Formula, Space group, Functional, net spin moment [μB/atom]
Ga2O3, No. 4, r2SCAN, 0.00